{"compound": "Li₂PdAl", "space_group": "F4̄3m", "method": "PET-MAD-S 1.6 (machine-learned potential)", "GH [GPa]": 28.61, "E_Hill [GPa]": 75.10, "elastic constant C11 [GPa]": 86.11, "elastic constant C12 [GPa]": 57.10, "elastic constant C44 [GPa]": 44.96, "νH": 0.312}